At the DD-r2SCAN level, Ba on Hf's site next to a vacancy of O in monoclinic HfO2 (space group P21/c) (in its lowest form at each charge) (remark: not checked against measurements) shows a P<sub>min</sub> (q = 0), lowest principal value of the elastic dipole tensor P<sub>ij</sub> (P > 0 for expansion) of 7.4 eV, a median of the three elastic dipole tensor eigenvalues for the defect with charge 0 (positive when the crystal tends to expand) of 11.6 eV and a largest eigenvalue of the defect force-dipole tensor at charge 0 (positive when the defect expands the lattice) of 22.1 eV. At the HSE06 level, C at the O position adjacent to Hf at the Al position (CO–HfAl) in alpha-Al<sub>2</sub>O<sub>3</sub> (global-minimum configuration found for each charge state) (remark: the supercell may bias an open shell's anisotropy; not checked against measurements) shows a P<sub>min</sub> (q = 0), lowest principal value of the elastic dipole tensor P<sub>ij</sub> (P > 0 for expansion) of 19.5 eV, a median of the three elastic dipole tensor eigenvalues for the defect with charge 0 (positive when the crystal tends to expand) of 25.6 eV and a largest eigenvalue of the defect force-dipole tensor at charge 0 (positive when the defect expands the lattice) of 29.5 eV. According to DD-r2SCAN, Al at the Sc position adjacent to H in an interstitial position (Al<sub>Sc</sub>–H<sub>i</sub>) in cubic Sc<sub>2</sub>O<sub>3</sub> (space group Ia-3) (global-minimum configuration found for each charge state) (remark: not checked against measurements) has a lowest diagonal component of the elastic dipole tensor in its principal axes, for charge state +1 and a Fermi level at the valence band edge (positive if it swells the crystal) of -9.6 eV, a middle of the three eigenvalues of the elastic dipole P, charge state q = +1, Fermi level pinned at the VBM, P > 0 for expansion of -7.6 eV and a largest eigenvalue of the defect force-dipole tensor at charge +1, with the Fermi level at the valence band edge (positive when the defect expands the lattice) of -4.3 eV. According to r2SCAN, Ca at the Ga position adjacent to F in an interstitial position (Ca<sub>Ga</sub>–F<sub>i</sub>) in GaN (global-minimum configuration found for each charge state) (remark: not checked against measurements) has a lowest diagonal component of the elastic dipole tensor in its principal axes, for charge state -1 and a Fermi level at the valence band edge (positive if it swells the crystal) of 19.7 eV, a middle of the three eigenvalues of the elastic dipole P, charge state q = -1, Fermi level pinned at the VBM, P > 0 for expansion of 22.3 eV and a largest eigenvalue of the defect force-dipole tensor at charge -1, with the Fermi level at the valence band edge (positive when the defect expands the lattice) of 23.3 eV. According to DD-r2SCAN, B on Si's site next to N on O's site in alpha-quartz SiO2 (space group P3221) (in its lowest form at each charge) (remark: the spin is unsure; the supercell may bias an open shell's anisotropy; not checked against measurements) has a P<sub>min</sub> (q = 0), lowest principal value of the elastic dipole tensor P<sub>ij</sub> (P > 0 for expansion) of -2.8 eV, a median of the three elastic dipole tensor eigenvalues for the defect with charge 0 (positive when the crystal tends to expand) of -2.6 eV and a largest eigenvalue of the defect force-dipole tensor at charge 0 (positive when the defect expands the lattice) of 0.7 eV. At the DD-r2SCAN level, Al at the Si position adjacent to C on the Si site (AlSi–CSi) in 4H-SiC (space group P6<sub>3</sub>mc) (global-minimum configuration found for each charge state) (remark: not checked against measurements) shows a lowest diagonal component of the elastic dipole tensor in its principal axes, for charge state -1 and a Fermi level at the valence band edge (positive if it swells the crystal) of -11.1 eV, a middle of the three eigenvalues of the elastic dipole P, charge state q = -1, Fermi level pinned at the VBM, P > 0 for expansion of -8.9 eV and a largest eigenvalue of the defect force-dipole tensor at charge -1, with the Fermi level at the valence band edge (positive when the defect expands the lattice) of -6.7 eV. At the DD-r2SCAN level, Pt at a substitutional site adjacent to Sn at a substitutional site (PtSi–SnSi) in Si (global-minimum configuration found for each charge state) shows a lowest diagonal component of the elastic dipole tensor in its principal axes, for charge state -1 and a Fermi level at the valence band edge (positive if it swells the crystal) of -2.2 eV, a middle of the three eigenvalues of the elastic dipole P, charge state q = -1, Fermi level pinned at the VBM, P > 0 for expansion of 6.0 eV and a largest eigenvalue of the defect force-dipole tensor at charge -1, with the Fermi level at the valence band edge (positive when the defect expands the lattice) of 14.5 eV. At the HSE06 level, Cl on O's site next to Ta on Zr's site in monoclinic ZrO2 (space group P21/c) (in its lowest form at each charge) (remark: the supercell may bias an open shell's anisotropy; not checked against measurements) shows a lowest diagonal component of the elastic dipole tensor in its principal axes, for charge state +1 and a Fermi level at the valence band edge (positive if it swells the crystal) of -2.9 eV, a middle of the three eigenvalues of the elastic dipole P, charge state q = +1, Fermi level pinned at the VBM, P > 0 for expansion of 2.0 eV and a largest eigenvalue of the defect force-dipole tensor at charge +1, with the Fermi level at the valence band edge (positive when the defect expands the lattice) of 18.0 eV. According to HSE06, B at the Al position adjacent to Sc at the Al position (BAl–ScAl) in AlN (global-minimum configuration found for each charge state) (remark: not checked against measurements) has a P<sub>min</sub> (q = 0), lowest principal value of the elastic dipole tensor P<sub>ij</sub> (P > 0 for expansion) of -7.3 eV, a median of the three elastic dipole tensor eigenvalues for the defect with charge 0 (positive when the crystal tends to expand) of -4.3 eV and a largest eigenvalue of the defect force-dipole tensor at charge 0 (positive when the defect expands the lattice) of -1.8 eV. According to DD-r2SCAN, Pt at a substitutional site (PtC) in C (space group Fd-3m) (global-minimum configuration found for each charge state) has a lowest diagonal component of the elastic dipole tensor in its principal axes, for charge state +1 and a Fermi level at the valence band edge (positive if it swells the crystal) of 36.1 eV, a middle of the three eigenvalues of the elastic dipole P, charge state q = +1, Fermi level pinned at the VBM, P > 0 for expansion of 36.1 eV and a largest eigenvalue of the defect force-dipole tensor at charge +1, with the Fermi level at the valence band edge (positive when the defect expands the lattice) of 49.6 eV. According to DD-r2SCAN, Al at the Hf position adjacent to Ti at the Hf position (AlHf–TiHf) in HfZrO<sub>4</sub> (space group Pc) (ordered alloy, lowest-energy configuration for each charge state) (remark: the supercell may bias an open shell's anisotropy; not checked against measurements) has a lowest diagonal component of the elastic dipole tensor in its principal axes, for charge state -2 and a Fermi level at the valence band edge (positive if it swells the crystal) of -6.3 eV, a middle of the three eigenvalues of the elastic dipole P, charge state q = -2, Fermi level pinned at the VBM, P > 0 for expansion of -0.7 eV and a largest eigenvalue of the defect force-dipole tensor at charge -2, with the Fermi level at the valence band edge (positive when the defect expands the lattice) of 5.6 eV. At the PBEsol level, Zr in an interstitial position (Zr<sub>i</sub>) in hafnon (HfSiO<sub>4</sub>) (most stable configuration on the diffusion path) (remark: not checked against measurements) shows a lowest diagonal component of the elastic dipole tensor in its principal axes, for charge state +2 and a Fermi level at the valence band edge (positive if it swells the crystal) of 7.1 eV, a middle of the three eigenvalues of the elastic dipole P, charge state q = +2, Fermi level pinned at the VBM, P > 0 for expansion of 20.6 eV and a largest eigenvalue of the defect force-dipole tensor at charge +2, with the Fermi level at the valence band edge (positive when the defect expands the lattice) of 30.1 eV. According to HSE06, vanadium in an interstitial position in rutile GeO<sub>2</sub> (most stable configuration on the diffusion path) (remark: the supercell may bias an open shell's anisotropy; not checked against measurements) has a lowest diagonal component of the elastic dipole tensor in its principal axes, for charge state +3 and a Fermi level at the valence band edge (positive if it swells the crystal) of 13.3 eV, a middle of the three eigenvalues of the elastic dipole P, charge state q = +3, Fermi level pinned at the VBM, P > 0 for expansion of 27.0 eV and a largest eigenvalue of the defect force-dipole tensor at charge +3, with the Fermi level at the valence band edge (positive when the defect expands the lattice) of 42.2 eV. At the PBEsol level, S on O's site next to a vacancy of O in MgO (space group Fm-3m) (in the lowest form on its migration path) (remark: not checked against measurements) shows a lowest diagonal component of the elastic dipole tensor in its principal axes, for charge state +2 and a Fermi level at the valence band edge (positive if it swells the crystal) of 18.6 eV, a middle of the three eigenvalues of the elastic dipole P, charge state q = +2, Fermi level pinned at the VBM, P > 0 for expansion of 22.8 eV and a largest eigenvalue of the defect force-dipole tensor at charge +2, with the Fermi level at the valence band edge (positive when the defect expands the lattice) of 25.4 eV.